Computed values

We ran HSE06 on r2SCAN geometries on a Ga atom (bonded to 5 O at 1.87 to 2.17 Å) in amorphous InGaZnO4 of low density (5.24 g/cm³) (defect-free, quenched sample 6) (remark: such values missed their lab check; a learned potential made the glass) and found that its ⁷¹Ga quadrupolar coupling constant C_Q is 5.8 MHz.